First-principles data

bixbyite In2O3 [Ia-3], C on O's site next to interstitial H, charge +1, C1 symmetry, local vibrational mode: the 2nd highest of 6, a bend or wag of H across its bond to C by r²SCAN -> proportion of the vibrational mode's kinetic energy localised on the hydrogen of the defect 0.87, proportion of the vibrational mode's kinetic energy localised on the carbon of the defect 0.08, normalized kinetic energy distribution (KED) weight in the mode for a neighboring O atom 1.49 Å away from the defect's C 0.05, angular deviation from ⟨110⟩ of the motion of the hydrogen atom in the defect 19 °
the aqueous cleavage of the Si-Si bond of SiH2(OH)-SiF3 (a cluster model of silicon) by F⁻, 3 further explicit waters, etchant at 1 mol/L, associative path by DLPNO-CCSD(T)/CBS//B3LYP-D4 plus ωB97M-V/SMD solvation (remark: this method missed its lab check) -> Gibbs free energy barrier at 25 °C (largest rise from the reactants or any preceding minimum) 36.5 kJ mol⁻¹, log10 of the Eyring rate constant per bond (s⁻¹) at 25 °C and 1 M etchant 6.4
dried amorphous SiO2, with strained, exposed Si and 1.4 free OH per nm², C atom (bonded to 2 H, C and N; one of 2 alike) of intact adsorbed trimethyl(pyrrolidino)silane, coverage 0.69 per nm² by HSE06 ΔSCF on r2SCAN+rVV10 geometries (remark: not checked against measurements; one small patch, and a learned potential made the glass; the surface is metastable, as it has a lower form) -> core-level C 1s binding-energy shift (relative to C bonded to 2 H, N and C in gaseous SiMe3(NC4H8)) 0.83 eV
BaPdSi3 [I4mm], r2SCAN structure by r2SCAN + Boltzmann transport with a constant mean free path (remark: this method missed its lab check; the bands' parts of the mean Hall coefficient nearly cancel, so unequal scattering could change even its sign) -> initial slope dρ_H/dB of the ordinary Hall resistivity for B ∥ a at 295 K (negative if electron-like) 0.223 ×10⁻¹⁰ m³/C, RH (ordinary, B → 0, B ∥ c, T = 295 K, negative if electron-like) 0.801 ×10⁻¹⁰ m³/C, directionally averaged low-field Hall coefficient R0 at T = 295 K 0.415 ×10⁻¹⁰ m³/C
oxygen vacancy (V_O) in amorphous indium gallium oxide with In:Ga = 1:5 by HSE06 (relaxed in HSE06) + transition-state theory with r2SCAN prefactors (remark: a learned potential made the glass; not checked against measurements) -> std. dev. over samples of the defect's diffusion activation energy, q = +2, 100–400 °C 0.26 eV
clean (110) surface of tungsten, Mo(CO)6 adsorbed on a full inhibitor layer of bis(dimethylamino)dimethylsilane (bound by SiMe2(NMe2)2 → SiC4H12N* + C2H6N*; 1.3 per nm²), less one molecule per cell,, cell footprint 1.48 nm², gas pressure set to 10 Pa by transition-state theory on rev-vdW-DF2//r2SCAN+rVV10 (remark: not checked against measurements; the adsorbed molecule has taken so much charge that it has all but reacted; with estimated vibrations) -> log10 θeq of the intact molecule at 250 °C, neglecting reactions 0.0
clean (111) surface of copper, reaction Ru(tmm)(CO)3 → Ru(CO)3* + tmm* (Ru(tmm)(CO)3 = tricarbonyl(trimethylenemethane)ruthenium) at a full inhibitor layer of benzenethiol (bound by PhSH → C6H5S* + ½ H2; 5.4 per nm²), surface cell area 1.48 nm² by r2SCAN+rVV10 (remark: not checked against measurements; a surface atom is drawn up, over an unknown barrier; from a constrained structure, not a true saddle; its electronic state is in doubt) -> apparent barrier (transition state vs. separated reactants) 3.45 eV, activation barrier relative to the adsorbed state 3.84 eV, ΔE‡ shift of the TS level by the inhibitor (inhibited − uninhibited, best site on each) 3.99 eV
SrPtSn [Pnma], r2SCAN structure, axes b < a < c by r2SCAN + SOC -> G/A (ballistic) across (111) 0.321 ×10¹⁵ S/m²
F/a-Al2O3 at 7.2 F atoms nm⁻², O atom (bonded to C) of intact adsorbed CO, adsorbate coverage of 0.90 per nm² by PBEsol ΔSCF on r2SCAN+rVV10 geometries (remark: its lab check passed, but had no case like this; one small patch, and a learned potential made the glass; the surface is metastable, as it has a lower form; less sure, as electrons probably drifted into a level that the hole pulls down) -> O 1s core-electron binding energy (CEBE) from the adsorbate-free substrate's vacuum level on a scale anchored to one measured line 542.58 eV, XPS chemical shift of O 1s from the substrate component 4.84 eV
Hf2Si [I4/mcm], 0.2 at.% excess Hf by r2SCAN + transition-state theory with r2SCAN vibrations (remark: this method missed its lab check on diffusion in compounds; a lower path may exist) -> Ea(Df.u., ⊥ c, 300 °C) for net transport of whole formula units, non-tracer 6.73 eV, base-10 logarithm of the in-plane (basal) formula-unit diffusion coefficient for net, non-tracer transport, in cm²/s, at 100 °C -91.0, base-10 logarithm of the in-plane (basal) formula-unit diffusion coefficient for net, non-tracer transport, in cm²/s, at 300 °C -59.3, base-10 logarithm of the in-plane (basal) formula-unit diffusion coefficient for net, non-tracer transport, in cm²/s, at 400 °C -50.5, D0,⟂c(formula unit), net transport, not tracer 0.9 cm²/s, basal-plane activation volume for net diffusive transport of whole formula units (not tracer diffusion) 0.71 atomic volumes
atomic F adsorbed on Al-terminated γ-TiAl(110) by detailed balance with unit sticking on optB88-vdW//rev-vdW-DF2 (remark: the same calculation in rev-vdW-DF2 missed its lab check on binding energies) -> log₁₀ of the desorption rate coefficient in s⁻¹ at 200 °C -42.1, log₁₀ of the desorption rate coefficient in s⁻¹ at 300 °C -32.2, log₁₀ of the desorption rate coefficient in s⁻¹ at 400 °C -25.3
gas-phase reaction MnCp(CO)2(PMe3) → MnCp(CO)2 + PMe3 by a collision-limit estimate on r2SCAN-D4//PBE0-D3(BJ) (remark: not checked against measurements; a ground state's spin is unsure) -> log₁₀ of the upper-bound high-pressure-limit rate coefficient in s⁻¹ at 200 °C -4.2, log₁₀ of the upper-bound high-pressure-limit rate coefficient in s⁻¹ at 300 °C 0.1, log₁₀ of the upper-bound high-pressure-limit rate coefficient in s⁻¹ at 400 °C 3.1
B_In in free-standing monolayer InSe by r2SCAN+rVV10 -> stable charge state at midgap Fermi level 0.00 e
zinc-blende BN, interstitial H, charge state q = 0, spin S = 1/2, defect density 1×10²⁰ cm⁻³, relaxation time approximation at 300 K by r2SCAN + T-matrix and Boltzmann transport (remark: this method missed its lab check; leaves out scattering by the defect's spin or reorientation) -> phonon frequency at 50% cumulative lattice thermal conductivity 8.2 THz, MFP below which phonons contribute 50% of the lattice thermal conductivity 380 nm
gas-phase dissociative ionization e⁻ + GaMe(nBu) → Ga(nBu)⁺ + CH3 + 2 e⁻ by ωB97M-V//ωB97X-D3(BJ) (remark: not checked against measurements) -> thermochemical onset at 0 K 8.63 eV
otherwise H-passivated Si(110) surface, reaction Ge2H6(g) → Ge2H5* + H* (dissociative adsorption) at two bonded surface atoms (bare Si and bare Si), 1.25 nm² supercell by HSE06-D3(BJ)//r2SCAN+rVV10 (remark: not checked against measurements) -> reactant adsorption energy (negative if bound) -0.69 eV, best-site reaction energy, separated reactants to product (best of the sites found) -2.78 eV
N-doped amorphous In-Zn-O (one N_O, In:Zn = 1:1), at an O site originally bonded to Zn at 1.96 Å, In at 2.09 Å, In at 2.14 Å, Zn at 2.22 Å, Fermi level at the conduction band minimum, against ½N2 and ½O2 by DD-PBE0 (remark: a learned potential made the glass; not checked against measurements, and a related check on crystals missed; one site in one model; includes a lasting rearrangement of the glass) -> defect formation energy, q = +1 5.14 eV
gas-phase F⁺ formation via e⁻ + TaF → Ta + F⁺ + 2e⁻ by r2SCAN-D4//ωB97X-D3(BJ) (remark: not checked against measurements; includes a large, rough spin-orbit shift; an atom's spin-orbit lowering may be too small) -> thermochemical onset at 0 K 23.54 eV
the gas-phase dissociative electron attachment e⁻ + CdO → Cd + O⁻ by ωB97M-V//ωB97X-D3(BJ) (remark: not checked against measurements; spin-contaminated; the neutral has a lower form) -> thermochemical onset at 0 K -0.64 eV
GaN, Ga-site Sn, [defect] = 1×10²⁰ cm⁻³, q = +1, ignoring scattering from mobile carriers by r2SCAN + T-matrix and Boltzmann transport (remark: this method missed its lab check on dopants that give free carriers; the defect's scattering is probably a little low) -> κL (⊥ c, 300 K) 161 W/m-K, lattice contribution to the thermal conductivity in the c direction at room temperature 159 W/m-K
Rh(CH2CHCHCH2) + O → Rh(CH2CHCCH2) + OH reaction with all species adsorbed on Rh(111) by harmonic transition-state theory on RPBE//rev-vdW-DF2 -> base-10 logarithm of the per-site forward rate constant in s⁻¹ at 200 °C and unit coverages -1.8, base-10 logarithm of the per-site forward rate constant in s⁻¹ at 300 °C and unit coverages 0.8, base-10 logarithm of the per-site forward rate constant in s⁻¹ at 400 °C and unit coverages 2.6, common logarithm of the rate constant of the back reaction in s⁻¹ per site, at 300 °C and unit coverages 5.0
CH3 adsorbed on Ru(0001)-(2×2)-O with 0.25 ML O in hcp hollows, not dissociated, surface concentration 0.99E14 cm-2 by RPBE (remark: not checked against measurements) -> E_slab+ads − E_slab − E_ads,free -1.35 eV
H/Si(100)-(2×1) (1 H per dimer atom) vs a-SiO2 (OH density 4.1 nm⁻²), initial uptake of Si2Cl6 after the inhibitor (dimethylamino)trimethylsilane (100 Pa; a layer with a one-molecule gap in each cell wherever it stays), at 10 Pa precursor by transition-state theory on optB88-vdW//r2SCAN+rVV10 (no better than guessing on published processes) (remark: r2SCAN+rVV10 missed its lab check on sticking probabilities; first steps on ideal surfaces, not a film's selectivity; one patch of a glass that a learned potential made; the limits are for a further step that takes 1 s or no time; the slab has a lower form; this approach missed its lab check on selectivity) -> lower bound on log10 of the ratio of the uptake rate on H-terminated Si to that on SiO2 at 250 °C -5.9, upper limit of the log10 uptake rate ratio, H-terminated Si vs. SiO2, at 250 °C -2.6
the gas-phase dissociation InH2I⁺ → InHI⁺ + H by ωB97M-V//ωB97X-D3(BJ) (remark: not checked against measurements) -> energy change on dissociation at 0 K 1.04 eV